## low-density a-InGaZnO4 model with ρ = 5.53 g·cm⁻³, O atom (neighbours Ga at 1.83 Å (which has 4 O), Ga at 1.86 Å (4 O), In at 2.25 Å (6 O)), quenched structure 5, no defects, broadening of 1 eV, energy axis shifted so the ZnO peak matches experiment
LAK with a full core hole on r2SCAN geometries results
remark: not checked against measurements; a learned potential made the glass
peak cross-section of the O K-edge absorption (1st of 4 peaks): 1.12 Mb
peak cross-section of the O K-edge absorption (2nd of 4 peaks): 0.81 Mb
peak cross-section of the O K-edge absorption (3rd of 4 peaks): 0.47 Mb
peak cross-section of the O K-edge absorption (4th of 4 peaks): 0.39 Mb

## the intermediate in the aqueous cleavage of the Si-Si bond of SiH3-SiH3 (a cluster model of silicon) by HF, 2 further explicit waters, etchant at 1 mol/L, associative path; at this point: adduct
B3LYP-D4/C-PCM results
Si-Si distance (bond to the leaving group): 2.488 Å
Si-F distance (new bond): 1.780 Å
angle between the new bond and the bond to the leaving group: 179 degrees